Calculations on Sn2FeH6 (Fm-3m) with r²SCAN yield a computed smallest direct gap of 0.297 eV.